Computed values

strontium titanium oxide (R3m, #160), Fe substituting for Ti (FeTi), 1 of 7 replaced by HSE06 hybrid DFT -> computed gap between filled and empty levels 0.000 eV, net spin moment of the cell 4 μB, largest spin moment on one atom 3.523 μB
Ga2Se2S (P1, #1), As substituting for Se (AsSe) (site 1 of 4), 8.33% As doping by r2SCAN0 -> computed gap between filled and empty levels 0.000 eV, net spin moment of the cell 0.999 μB, largest spin moment on one atom 0.186 μB
InGaAlAs3 (P3m1, #156), Si substituting for As (SiAs) (next to 1 Ga and 3 In), 1 of 12 replaced by DFT (PBEsol) -> computed gap between filled and empty levels 0.000 eV